Calculated properties

reaction Ru(C6H6)(chd)* → Ru(chd)* + C6H6* on Ru(0001) precovered with 7.5 NH per nm², 1.59 nm² cell, chd: 1,3-cyclohexadiene / RPBE//rev-vdW-DF2 (remark: the path may rise further; only an estimate, as no saddle converged) / E_TS − E(gas-phase reactant): 2.35 eV
the reaction O2* → 2 O* on Ir(111) precovered with 1.9 (EtCp) per nm², 1.61 nm² cell / optB88-vdW//rev-vdW-DF2 (remark: the same calculation in rev-vdW-DF2 missed its lab check on clean surfaces' barriers; any barrier to entering the layer is left out) / E_TS − E(gas-phase reactant): -1.64 eV
decomposition of surface-bound CH3OH to surface-bound CH2OH and H on Mo(110) with 7.1 coadsorbed F atoms per nm², lateral cell area: 1.12 nm² / optB88-vdW//rev-vdW-DF2 (remark: the same calculation in rev-vdW-DF2 missed its lab check on clean surfaces' barriers; the barrier may be too high, as the path starts above the reactants' lowest state; the layer rearranges into a higher form than its reference, and a lower one may exist; any barrier to entering the layer is left out) / E_TS − E(gas-phase reactant): 0.16 eV
the reaction H2O* → OH* + H* on Si-terminated tetragonal MoSi2(112) precovered with 12.1 O per nm², 1.24 nm² cell / rev-vdW-DF2 (remark: this method missed its lab check on clean surfaces' barriers; the layer has a lower arrangement that the search missed; the surface itself rearranges; may include a further rebuilding of the surface; any barrier to entering the layer is left out) / E_TS − E(gas-phase reactant): -0.56 eV